Computed values

Ti2GaAl3 (space group R-3m)
functional: PBEsol
Hill-averaged shear modulus GH: 96.41 GPa
polycrystalline Young's modulus (Hill): 227.6 GPa
elastic modulus C11: 246.9 GPa
elastic modulus C12: 52.06 GPa
elastic modulus C13: 55.53 GPa
elastic modulus C33: 248.0 GPa

Ru3Sb2 (space group P-3m1)
functional: MACE-MPA-0 (machine-learned potential)
Hill-averaged shear modulus GH: 71.80 GPa
polycrystalline Young's modulus (Hill): 188.5 GPa
elastic modulus C11: 284.3 GPa
elastic modulus C12: 124.1 GPa
elastic modulus C13: 115.5 GPa
elastic modulus C33: 239.9 GPa

NiAg2SnTe4 (space group I-42m)
functional: SevenNet-l3i5 (machine-learned potential)
Hill-averaged shear modulus GH: 8.02 GPa
polycrystalline Young's modulus (Hill): 22.77 GPa
elastic modulus C11: 53.70 GPa
elastic modulus C12: 46.84 GPa
elastic modulus C13: 42.30 GPa
elastic modulus C33: 52.43 GPa

fluorite-type PtSn2
functional: PET-OMAD-S (machine-learned potential)
Hill-averaged shear modulus GH: 14.31 GPa
polycrystalline Young's modulus (Hill): 40.82 GPa
elastic modulus C11: 122.8 GPa
elastic modulus C12: 77.65 GPa
elastic modulus C44: 10.46 GPa
polycrystalline Poisson's ratio ν (Hill average): 0.427

BaSr2Te3 (space group P-3m1)
functional: PBEsol
Hill-averaged shear modulus GH: 20.14 GPa
polycrystalline Young's modulus (Hill): 50.54 GPa
elastic modulus C11: 59.46 GPa
elastic modulus C12: 17.82 GPa
elastic modulus C13: 25.50 GPa

Sr2ZnAs2 (space group P3m1)
functional: PBEsol
Hill-averaged shear modulus GH: 13.24 GPa
polycrystalline Young's modulus (Hill): 35.57 GPa
elastic modulus C11: 76.40 GPa
elastic modulus C12: 28.98 GPa
elastic modulus C13: 20.27 GPa
elastic modulus C33: 55.78 GPa

Ti2WCu (space group Fm-3m)
functional: EAM (force field)
Hill-averaged shear modulus GH: 51.23 GPa
polycrystalline Young's modulus (Hill): 138.1 GPa
elastic modulus C11: 184.5 GPa
elastic modulus C12: 134.9 GPa
elastic modulus C44: 82.84 GPa
polycrystalline Poisson's ratio ν (Hill average): 0.348

YInW2O8 (space group P-3m1)
functional: PET-OMat-S (machine-learned potential)
Hill-averaged shear modulus GH: 10.11 GPa
polycrystalline Young's modulus (Hill): 27.06 GPa
elastic modulus C11: 64.82 GPa
elastic modulus C12: 34.28 GPa
elastic modulus C13: 13.93 GPa
elastic modulus C33: 28.51 GPa

NbVInC (space group P-3m1)
functional: PET-OMAD-S (machine-learned potential)
Hill-averaged shear modulus GH: 89.08 GPa
polycrystalline Young's modulus (Hill): 222.5 GPa
elastic modulus C11: 259.6 GPa
elastic modulus C12: 80.05 GPa
elastic modulus C13: 98.55 GPa
elastic modulus C33: 257.9 GPa

K6B2AsP3 (space group P1)
functional: MACE-MPA-0 (machine-learned potential)
Hill-averaged shear modulus GH: 8.71 GPa
polycrystalline Young's modulus (Hill): 22.67 GPa
highest zone-center phonon frequency of the computed cell: 1077 cm-1
mixing energy relative to K3BP2 and K3BAs2 in the C2/c structure: -2.057 meV atom⁻¹
polycrystalline Poisson's ratio ν (Hill average): 0.302
isotropic aggregate VP: 3.933 km s⁻¹

Hf3NbC4 (space group Pm-3m)
functional: PET-OMAD-S (machine-learned potential)
Hill-averaged shear modulus GH: 164.8 GPa
polycrystalline Young's modulus (Hill): 404.7 GPa
elastic modulus C11: 553.1 GPa
elastic modulus C12: 95.26 GPa
elastic modulus C44: 131.9 GPa
polycrystalline Poisson's ratio ν (Hill average): 0.228

Ga3AlSbAs3 (space group Pmm2)
functional: GFN1-xTB (tight binding)
Hill-averaged shear modulus GH: 26.83 GPa
polycrystalline Young's modulus (Hill): 69.84 GPa
polycrystalline Poisson's ratio ν (Hill average): 0.302
Vickers hardness (empirical model): 4.051 GPa
isotropic aggregate VP: 4.376 km s⁻¹
polycrystalline shear wave velocity: 2.332 km s⁻¹

CdHg3Se3Te (space group R3m)
functional: PBEsol
Hill-averaged shear modulus GH: 13.95 GPa
polycrystalline Young's modulus (Hill): 38.17 GPa
elastic modulus C11: 70.95 GPa
elastic modulus C12: 38.23 GPa
elastic modulus C13: 34.82 GPa
elastic modulus C33: 76.74 GPa

barium molybdate(VI) (BaMoO4) (space group Cmcm)
functional: LDA
Hill-averaged shear modulus GH: 14.54 GPa
polycrystalline Young's modulus (Hill): 39.52 GPa
polycrystalline Poisson's ratio ν (Hill average): 0.359
isotropic aggregate VP: 3.780 km s⁻¹
polycrystalline shear wave velocity: 1.774 km s⁻¹

KRbAl2Te4 (space group P2/m)
functional: PET-OMAD-S (machine-learned potential)
Hill-averaged shear modulus GH: 3.83 GPa
polycrystalline Young's modulus (Hill): 10.33 GPa
polycrystalline Poisson's ratio ν (Hill average): 0.348
isotropic aggregate VP: 2.025 km s⁻¹
polycrystalline shear wave velocity: 0.977 km s⁻¹
Debye temperature from elastic wave velocities: 99.37 K

LiHf4InC2 (space group P-6m2)
functional: SevenNet-0 (machine-learned potential)
Hill-averaged shear modulus GH: 35.41 GPa
polycrystalline Young's modulus (Hill): 94.51 GPa
elastic modulus C11: 181.3 GPa
elastic modulus C12: 67.62 GPa
elastic modulus C13: 62.51 GPa
elastic modulus C33: 124.6 GPa